DFT results

At the PET-MAD-S 1.6 (machine-learned potential) level, V3PtN in Pm-3m shows a formation energy of -0.90 eV/atom.
According to GGA-PBEsol, KLi2SeCl in I4mm has a formation energy of -1.47 eV/atom.
According to HSE06 hybrid DFT, Au2HgSiSSe3 in Cm has a formation energy of -0.24 eV/atom.
According to DFT-LDA, ordered CdSn0.5Si0.5As2 in I-42m has a formation energy of -0.04 eV/atom.